With r2SCAN ΔSCF on r2SCAN+rVV10 geometries, we obtain for a surface Ni atom (bonded to 4 Si, and to N of the adsorbate; 0.7 Å above the adsorbate-free surface's top heavy atom) beside intact adsorbed Ta(NtBu)(NEt2)3 on pristine NiSi(010) in the Pnma setting with b as the smallest lattice parameter (coverage 0.44 × 10¹⁴ cm⁻²) (remark: its lab check passed, but had no case like this; the thin slab distorts; the surface is metastable, as it has a lower form; its calibration, in a metal, may not carry over) a Ni 2p3/2 binding energy (referenced to the Fermi level, calibrated to one measured line) of 853.05 eV.